Relaxed structures from a DFT study of the reaction Ge-H* + ZrCp(NMe2)3 → Ge-NMe2* + ZrH(C5H5)(NMe2)2 (ligand's swap with surface hydrogen) on Ge(100)-(2×1), with one H on each dimer atom

They can include metastable forms and reference structures, such as a clean host or a free molecule. Learned potentials proposed many of the starting structures, and made any amorphous part.

A slab (C2Ge56H29N), relaxed in r2SCAN+rVV10 with the first 32 atoms held:
88
Lattice="11.3135 0 0 0 11.3135 0 0 0 30" pbc="T T F"
H 3.677 0.849 6.007
H 9.331 0.846 6
H 4.808 1.98 6.007
H 10.467 1.982 6
H 0.846 3.674 6
H 6.505 3.677 6.007
H 1.982 4.811 6
H 7.637 4.808 6.007
H 3.674 6.503 6
H 9.334 6.505 6.007
H 4.811 7.639 6
H 10.465 7.637 6.007
H 0.849 9.334 6.007
H 6.503 9.331 6
H 1.98 10.465 6.007
H 7.639 10.467 6
Ge 2.828 0 6.937
Ge 8.485 0 6.937
Ge 0 2.828 6.937
Ge 5.657 2.828 6.937
Ge 2.828 5.657 6.937
Ge 8.485 5.657 6.937
Ge 0 8.485 6.937
Ge 5.657 8.485 6.937
Ge 1.414 1.414 8.352
Ge 7.071 1.414 8.352
Ge 4.243 4.243 8.352
Ge 9.899 4.243 8.352
Ge 1.414 7.071 8.352
Ge 7.071 7.071 8.352
Ge 4.243 9.899 8.352
Ge 9.899 9.899 8.352
Ge 11.291 0.02 9.758
Ge 8.507 2.805 9.754
Ge 2.807 2.85 9.759
Ge 0.023 5.636 9.758
Ge 5.635 5.679 9.757
Ge 2.846 8.465 9.758
Ge 8.463 8.508 9.759
Ge 5.68 11.292 9.758
Ge 4.245 1.413 11.084
Ge 7.07 4.238 11.079
Ge 9.902 7.074 11.085
Ge 1.407 9.894 11.09
Ge 9.895 1.411 11.249
Ge 4.242 7.074 11.249
Ge 1.415 4.244 11.253
Ge 7.074 9.904 11.256
Ge 5.659 2.827 12.448
Ge 8.489 5.649 12.436
Ge 2.831 11.309 12.442
Ge 11.3 8.491 12.464
Ge 8.49 0 12.721
Ge 11.312 2.821 12.702
Ge 2.833 5.66 12.71
Ge 5.658 8.487 12.709
Ge 1.496 1.331 13.99
Ge 6.988 1.497 14.012
Ge 4.327 4.166 14
Ge 9.817 4.311 13.993
Ge 7.147 6.976 13.985
Ge 1.338 7.153 14.002
Ge 9.963 9.814 14.038
Ge 4.161 9.981 14.006
Ge 3.348 2.307 15.249
Ge 5.11 0.544 15.263
Ge 7.952 3.366 15.267
Ge 6.186 5.13 15.265
Ge 10.81 6.15 15.257
Ge 9.017 7.883 15.273
Ge 2.296 9.018 15.266
Ge 0.535 10.789 15.26
H 6.511 8.756 16.416
H 5.455 0.186 16.718
H 2.968 2.681 16.692
H 8.341 3.001 16.71
H 5.807 5.521 16.702
H 11.188 5.755 16.696
H 2.676 8.639 16.709
H 0.186 11.194 16.703
H 7.547 10.134 16.845
N 8.45 8.202 17.013
C 7.302 9.087 17.095
H 9.826 9.62 17.834
H 10.347 7.92 17.874
C 9.483 8.581 17.963
H 6.896 9.077 18.112
H 9.092 8.485 18.982

A slab (C2Ge56H29N), relaxed in r2SCAN+rVV10 with the first 32 atoms held:
88
Lattice="11.3135 0 0 0 11.3135 0 0 0 30" pbc="T T F"
H 3.677 0.849 6.007
H 9.331 0.846 6
H 4.808 1.98 6.007
H 10.467 1.982 6
H 0.846 3.674 6
H 6.505 3.677 6.007
H 1.982 4.811 6
H 7.637 4.808 6.007
H 3.674 6.503 6
H 9.334 6.505 6.007
H 4.811 7.639 6
H 10.465 7.637 6.007
H 0.849 9.334 6.007
H 6.503 9.331 6
H 1.98 10.465 6.007
H 7.639 10.467 6
Ge 2.828 0 6.937
Ge 8.485 0 6.937
Ge 0 2.828 6.937
Ge 5.657 2.828 6.937
Ge 2.828 5.657 6.937
Ge 8.485 5.657 6.937
Ge 0 8.485 6.937
Ge 5.657 8.485 6.937
Ge 1.414 1.414 8.352
Ge 7.071 1.414 8.352
Ge 4.243 4.243 8.352
Ge 9.899 4.243 8.352
Ge 1.414 7.071 8.352
Ge 7.071 7.071 8.352
Ge 4.243 9.899 8.352
Ge 9.899 9.899 8.352
Ge 11.291 0.022 9.759
Ge 8.506 2.81 9.758
Ge 2.806 2.852 9.758
Ge 0.021 5.635 9.758
Ge 5.634 5.679 9.759
Ge 2.849 8.464 9.756
Ge 8.463 8.506 9.759
Ge 5.681 11.289 9.756
Ge 4.245 1.412 11.077
Ge 7.074 4.248 11.089
Ge 9.9 7.071 11.087
Ge 1.414 9.897 11.084
Ge 9.898 1.417 11.251
Ge 1.413 4.245 11.255
Ge 4.235 7.069 11.252
Ge 7.072 9.898 11.255
Ge 2.832 -0.001 12.439
Ge 5.66 2.822 12.44
Ge 0.005 8.48 12.449
Ge 8.49 5.661 12.458
Ge 8.49 0 12.711
Ge 11.311 2.832 12.713
Ge 2.825 5.658 12.719
Ge 5.647 8.484 12.708
Ge 1.504 1.337 13.99
Ge 6.99 1.49 14
Ge 4.323 4.15 13.992
Ge 9.823 4.329 14.017
Ge 7.131 6.986 14.005
Ge 1.324 7.148 14.019
Ge 9.988 9.821 13.996
Ge 4.158 9.981 14.003
Ge 0.535 10.799 15.25
Ge 5.131 0.525 15.263
Ge 3.365 2.291 15.258
Ge 7.955 3.351 15.26
Ge 6.181 5.107 15.257
Ge 10.766 6.199 15.284
Ge 8.972 7.991 15.268
Ge 2.292 9.022 15.264
H 5.508 0.144 16.706
H 2.983 2.672 16.698
H 8.323 2.969 16.705
H 5.782 5.467 16.698
H 11.172 5.796 16.714
H 2.671 8.655 16.71
H 0.165 11.205 16.687
H 6.425 8.157 16.766
N 8.463 8.642 16.93
H 10.453 9.076 17.443
C 7.217 8.189 17.517
C 9.521 8.761 17.916
H 7.288 7.194 17.985
H 6.906 8.9 18.293
H 9.715 7.819 18.454
H 9.254 9.523 18.658

A slab (C2Ge56H29N), relaxed in r2SCAN+rVV10 with the first 32 atoms held:
88
Lattice="11.3135 0 0 0 11.3135 0 0 0 30" pbc="T T F"
H 3.677 0.849 6.007
H 9.331 0.846 6
H 4.808 1.98 6.007
H 10.467 1.982 6
H 0.846 3.674 6
H 6.505 3.677 6.007
H 1.982 4.811 6
H 7.637 4.808 6.007
H 3.674 6.503 6
H 9.334 6.505 6.007
H 4.811 7.639 6
H 10.465 7.637 6.007
H 0.849 9.334 6.007
H 6.503 9.331 6
H 1.98 10.465 6.007
H 7.639 10.467 6
Ge 2.828 0 6.937
Ge 8.485 0 6.937
Ge 0 2.828 6.937
Ge 5.657 2.828 6.937
Ge 2.828 5.657 6.937
Ge 8.485 5.657 6.937
Ge 0 8.485 6.937
Ge 5.657 8.485 6.937
Ge 1.414 1.414 8.352
Ge 7.071 1.414 8.352
Ge 4.243 4.243 8.352
Ge 9.899 4.243 8.352
Ge 1.414 7.071 8.352
Ge 7.071 7.071 8.352
Ge 4.243 9.899 8.352
Ge 9.899 9.899 8.352
Ge 11.29 0.023 9.761
Ge 8.506 2.811 9.758
Ge 2.806 2.851 9.756
Ge 0.019 5.638 9.758
Ge 5.634 5.679 9.761
Ge 2.846 8.465 9.758
Ge 8.465 8.505 9.759
Ge 5.687 11.283 9.753
Ge 4.249 1.407 11.066
Ge 7.076 4.25 11.091
Ge 9.898 7.072 11.092
Ge 1.407 9.894 11.09
Ge 1.411 4.246 11.25
Ge 9.897 1.42 11.253
Ge 4.237 7.073 11.253
Ge 7.076 9.894 11.257
Ge 5.661 2.815 12.429
Ge 2.841 11.309 12.43
Ge 8.488 5.664 12.465
Ge 11.307 8.482 12.465
Ge 8.492 -0.001 12.714
Ge 11.31 2.838 12.712
Ge 2.819 5.66 12.712
Ge 5.657 8.478 12.713
Ge 1.513 1.34 13.97
Ge 6.989 1.489 13.997
Ge 4.317 4.144 13.969
Ge 9.823 4.334 14.024
Ge 7.142 6.988 14.025
Ge 1.322 7.147 14.024
Ge 9.983 9.828 14.023
Ge 4.167 9.98 13.996
Ge 3.36 2.297 15.246
Ge 6.167 5.093 15.236
Ge 0.565 10.802 15.236
Ge 5.123 0.532 15.259
Ge 7.952 3.35 15.257
Ge 10.77 6.199 15.306
Ge 8.988 7.985 15.322
Ge 2.307 9.017 15.256
H 5.495 0.16 16.705
H 2.974 2.683 16.685
H 8.31 2.973 16.705
H 5.736 5.406 16.678
H 11.162 5.808 16.741
H 2.685 8.659 16.705
H 0.252 11.231 16.679
H 8.209 10.631 16.832
H 6.337 8.705 16.851
N 8.469 8.507 17.039
H 6.938 7.09 17.28
H 9.843 10.079 17.252
C 7.111 8.156 17.416
C 8.784 9.878 17.4
H 6.965 8.383 18.478
H 8.563 10.028 18.462

A slab (C2Ge56H29N), relaxed in r2SCAN+rVV10 with the first 32 atoms held:
88
Lattice="11.3135 0 0 0 11.3135 0 0 0 30" pbc="T T F"
H 3.677 0.848 6.007
H 9.331 0.846 6
H 4.808 1.98 6.007
H 10.467 1.982 6
H 0.846 3.674 6
H 6.505 3.677 6.007
H 1.982 4.811 6
H 7.637 4.808 6.007
H 3.674 6.503 6
H 9.334 6.505 6.007
H 4.811 7.639 6
H 10.465 7.637 6.007
H 0.848 9.334 6.007
H 6.503 9.331 6
H 1.98 10.465 6.007
H 7.639 10.467 6
Ge 2.828 0 6.937
Ge 8.485 0 6.937
Ge 0 2.828 6.937
Ge 5.657 2.828 6.937
Ge 2.828 5.657 6.937
Ge 8.485 5.657 6.937
Ge 0 8.485 6.937
Ge 5.657 8.485 6.937
Ge 1.414 1.414 8.352
Ge 7.071 1.414 8.352
Ge 4.243 4.243 8.352
Ge 9.899 4.243 8.352
Ge 1.414 7.071 8.352
Ge 7.071 7.071 8.352
Ge 4.243 9.899 8.352
Ge 9.899 9.899 8.352
Ge 11.291 0.022 9.758
Ge 8.506 2.81 9.758
Ge 2.806 2.85 9.758
Ge 0.02 5.635 9.759
Ge 5.637 5.679 9.758
Ge 2.851 8.463 9.755
Ge 8.462 8.507 9.76
Ge 5.679 11.29 9.758
Ge 4.243 1.412 11.082
Ge 7.076 4.249 11.089
Ge 9.897 7.069 11.086
Ge 1.417 9.9 11.08
Ge 4.245 7.075 11.249
Ge 9.896 1.414 11.25
Ge 1.412 4.242 11.253
Ge 7.067 9.896 11.256
Ge 2.829 -0.001 12.446
Ge 5.66 2.826 12.44
Ge 0.006 8.482 12.44
Ge 8.479 5.669 12.462
Ge 11.31 2.824 12.709
Ge 2.835 5.658 12.703
Ge 5.657 8.481 12.719
Ge 8.484 11.312 12.711
Ge 1.491 1.329 13.999
Ge 6.988 1.497 14.005
Ge 4.325 4.16 13.988
Ge 9.818 4.32 14.002
Ge 7.156 7.008 14.034
Ge 1.346 7.154 13.995
Ge 9.994 9.824 13.992
Ge 4.161 9.983 14.008
Ge 3.349 2.308 15.247
Ge 5.112 0.547 15.26
Ge 7.951 3.362 15.264
Ge 6.179 5.123 15.255
Ge 10.821 6.16 15.259
Ge 9.082 7.951 15.275
Ge 2.297 9.018 15.266
Ge 0.532 10.784 15.267
H 8.126 10.423 16.411
H 5.471 0.198 16.715
H 2.975 2.689 16.691
H 8.329 2.983 16.708
H 5.773 5.47 16.699
H 11.216 5.781 16.698
H 2.673 8.634 16.707
H 0.147 11.166 16.705
H 6.781 9.344 16.846
N 8.744 8.507 17.015
C 7.821 9.625 17.093
H 7.363 7.088 17.825
H 9.076 6.615 17.868
C 8.391 7.46 17.96
H 7.819 10.035 18.109
H 8.471 7.848 18.981

A slab (C2Ge56H29N), relaxed in r2SCAN+rVV10 with the first 32 atoms held:
88
Lattice="11.3135 0 0 0 11.3135 0 0 0 30" pbc="T T F"
H 3.677 0.849 6.007
H 9.331 0.846 6
H 4.808 1.98 6.007
H 10.467 1.982 6
H 0.846 3.674 6
H 6.505 3.677 6.007
H 1.982 4.811 6
H 7.637 4.808 6.007
H 3.674 6.503 6
H 9.334 6.505 6.007
H 4.811 7.639 6
H 10.465 7.637 6.007
H 0.849 9.334 6.007
H 6.503 9.331 6
H 1.98 10.465 6.007
H 7.639 10.467 6
Ge 2.828 0 6.937
Ge 8.485 0 6.937
Ge 0 2.828 6.937
Ge 5.657 2.828 6.937
Ge 2.828 5.657 6.937
Ge 8.485 5.657 6.937
Ge 0 8.485 6.937
Ge 5.657 8.485 6.937
Ge 1.414 1.414 8.352
Ge 7.071 1.414 8.352
Ge 4.243 4.243 8.352
Ge 9.899 4.243 8.352
Ge 1.414 7.071 8.352
Ge 7.071 7.071 8.352
Ge 4.243 9.899 8.352
Ge 9.899 9.899 8.352
Ge 11.291 0.022 9.757
Ge 8.506 2.81 9.758
Ge 2.806 2.85 9.758
Ge 0.021 5.634 9.758
Ge 5.637 5.679 9.758
Ge 2.851 8.463 9.754
Ge 8.463 8.507 9.759
Ge 5.679 11.29 9.758
Ge 4.244 1.413 11.083
Ge 7.076 4.25 11.089
Ge 9.897 7.069 11.085
Ge 1.418 9.9 11.08
Ge 9.896 1.414 11.25
Ge 4.245 7.075 11.248
Ge 1.413 4.242 11.253
Ge 7.068 9.896 11.256
Ge 2.83 -0.001 12.447
Ge 5.66 2.827 12.441
Ge 0.006 8.482 12.438
Ge 8.48 5.669 12.462
Ge 8.484 -0.001 12.711
Ge 11.31 2.823 12.709
Ge 2.836 5.658 12.703
Ge 5.657 8.48 12.719
Ge 1.492 1.329 13.999
Ge 6.988 1.498 14.006
Ge 4.326 4.16 13.991
Ge 9.818 4.319 14.001
Ge 7.155 7.007 14.033
Ge 1.346 7.155 13.993
Ge 9.993 9.822 13.991
Ge 4.163 9.983 14.008
Ge 3.35 2.307 15.25
Ge 5.114 0.546 15.262
Ge 7.952 3.362 15.265
Ge 6.181 5.124 15.257
Ge 10.822 6.159 15.257
Ge 9.083 7.949 15.275
Ge 2.297 9.019 15.264
Ge 0.531 10.783 15.265
H 8.102 10.41 16.405
H 5.477 0.193 16.715
H 2.976 2.688 16.694
H 8.328 2.983 16.709
H 5.779 5.473 16.701
H 11.22 5.776 16.694
H 2.675 8.635 16.705
H 0.145 11.164 16.703
H 6.776 9.329 16.887
N 8.747 8.505 17.014
C 7.819 9.618 17.104
H 9.112 6.621 17.869
H 7.394 7.08 17.861
C 8.422 7.46 17.972
H 7.842 10.04 18.114
H 8.523 7.855 18.989

A molecule (C9H18N2Zr), relaxed in r2SCAN+rVV10:
30
C9H18N2Zr
H 0.084 -0.586 -2.379
Zr -0.028 -0.307 -0.514
C -0.121 -1.905 1.436
C 0.637 -2.592 0.458
C -0.205 -2.858 -0.641
C -1.494 -2.356 -0.334
C -1.447 -1.773 0.951
H 0.239 -1.551 2.39
H 1.687 -2.831 0.523
H 0.079 -3.346 -1.56
H -2.356 -2.398 -0.983
H -2.267 -1.298 1.467
C -1.092 2.572 0.266
N -1.326 1.279 -0.337
C -2.718 1.109 -0.697
H -0.047 2.679 0.562
H -1.335 3.39 -0.428
H -1.71 2.717 1.165
H -3.035 1.861 -1.434
H -3.382 1.202 0.176
H -2.888 0.128 -1.15
C 2.099 1.413 -0.795
N 1.796 0.317 0.11
C 2.861 0.049 1.038
H 2.986 1.211 -1.409
H 2.254 2.361 -0.26
H 1.267 1.578 -1.504
H 3.792 -0.222 0.52
H 3.083 0.928 1.66
H 2.589 -0.772 1.701
